Simulation summary

beta-Si3N4 (0001) (clean surface), surface N atom (bonded to 2 Si, and to Mg of the adsorbate; 0.3 Å below the adsorbate-free surface's top heavy atom; one of 2 alike) beside reacted MgCp2 (split into C5H5Mg (on N and Si) and C5H5 (on Si)), surface concentration Γ = 0.67 nm⁻² / HSE06 ΔSCF on r²SCAN+rVV10 geometries (remark: its lab check passed, but had no case like this; the surface is metastable, as it has a lower form; other products may be lower) / N 1s core-level binding energy (CLBE, from the surface's pre-adsorption vacuum level, aligned to one measured peak): 401.52 eV / nitrogen 1s core-electron binding energy shift (ΔCEBE) from the same level in the substrate: -1.13 eV
surface-fluorinated (-111)-oriented monoclinic HfO2 (fluorine areal density 18.3 nm⁻²), N atom (bonded to 2 C and Hf, and to Hf of the surface) of intact adsorbed Hf(NEtMe)4, surface concentration Γ = 0.76 nm⁻² / HSE06 ΔSCF on r²SCAN+rVV10 geometries (remark: its lab check passed, but had no case like this; the surface is metastable, as it has a lower form; a bond of the surface opens) / N 1s core-level binding energy (CLBE, from the surface's pre-adsorption vacuum level, aligned to one measured peak): 405.23 eV
(101)-oriented α-cristobalite SiO2 with a single-silanol surface concentration of 4.9 × 10¹⁴ cm⁻², N atom (in a molecule with no bond to the surface; bonded to H, N and C; accepting an H bond from O) of intact adsorbed tBuNHNH2, surface concentration Γ = 0.61 nm⁻² / r²SCAN ΔSCF on r²SCAN+rVV10 geometries (remark: its lab check passed, but had no case like this) / N 1s core-level binding energy (CLBE, from the surface's pre-adsorption vacuum level, aligned to one measured peak): 406.06 eV